With r²SCAN, we obtain for GaN (space group P63mc) (wurtzite structure, in uniaxial strain normal to (10-10), lateral lattice held) a length of the most stretched Ga–N bond at 15% tensile strain of 2.191 angstrom, a length of the most stretched Ga–N bond at 16.2% tensile strain of 2.233 angstrom, a length of the most stretched Ga–N bond at 18% tensile strain of 2.311 angstrom and a length of the most stretched Ga–N bond at 21% tensile strain of 2.560 angstrom.